Calculations on Na3TlF6 (sodium thallium fluoride) in R3, No. 146 (gap: HSE06, wavelength: 589, thickness: 500) with r2SCAN with independent particles and HSE06's gap, at 589 nm yield a real part of the refractive index at 589 nm (provided the direct gap exceeds the photon energy) of 1.46 and a double refraction at 589 nm (if that is longer than the direct-gap wavelength) of 0.007.

With r2SCAN, for one domain at 0 K, we obtain for CaZrO3 (calcium zirconium oxide) in R3c, No. 161 an abs(d33) of 11.9 pC/N.